Computed values

At the r²SCAN+U level, Ba10Ca4MnMo5O30 [I4/m] shows a density of 5.80 g/cm³ and an energy above competing phases of 1 meV/atom. At the DFT-r2SCAN level, Mg9W12(OH)2S24Br16 [P3] shows a density of 5.30 g/cm³, an energy above competing phases of 13 meV/atom and a cohesive energy of 4.56 eV/atom. According to DFT-r2SCAN, Hf4O7(CO3) [P-1] has a density of 8.55 g/cm³ and a cohesive energy of 7.35 eV/atom. As measured, Lu3Al5O12 (Ia-3d) has a density of 6.7 g/cm³ (garnet). At the DFT-r2SCAN level, LuAG (Lu3Al5O12) shows a density of 6.70 g/cm³, an energy above competing phases of -24 meV/atom and a cohesive energy of 6.79 eV/atom. At the DFT-r2SCAN level, HfTaNbC3 [C2/m] shows a density of 11.69 g/cm³, an energy above competing phases of 4 meV/atom, a cohesive energy of 8.10 eV/atom and a states at Fermi level of 0.27 per eV per atom. According to DFT-r2SCAN, Pt2MnAl [P4/mmm] has a density of 13.52 g/cm³, a cohesive energy of 5.46 eV/atom and a states at Fermi level of 0.181 per eV per atom. At the DFT-r2SCAN level, Sr3(AsO4)2 [R-3m] shows a density of 4.96 g/cm³, an energy above competing phases of -162 meV/atom and a cohesive energy of 5.12 eV/atom. At the DFT-r2SCAN level, LuCoGa [Pnma] shows a density of 9.85 g/cm³, an energy above competing phases of 10 meV/atom, a cohesive energy of 4.43 eV/atom and a states at Fermi level of 0.62 per eV per atom. At the r²SCAN+U level, SrLaMnSbO6 [Pc] shows a density of 6.25 g/cm³ and an energy above competing phases of -23 meV/atom. At the DFT-r2SCAN level, In4Si3P3N13 [P-43n] shows a density of 4.65 g/cm³, an energy above competing phases of -59 meV/atom and a cohesive energy of 4.86 eV/atom. At the DFT-r2SCAN level, Ta16CuS4 [P-42m] shows a density of 14.02 g/cm³, a cohesive energy of 7.10 eV/atom and a states at Fermi level of 0.662 per eV per atom. In experiments on Nb2S3 (phase not stated), the density is 5.9 g/cm³ (pycnometry). At the DFT-r2SCAN level, Nb2S3 [Pc] shows a density of 5.11 g/cm³, an energy above competing phases of 59 meV/atom, a cohesive energy of 5.63 eV/atom and a states at Fermi level of 0.30 per eV per atom.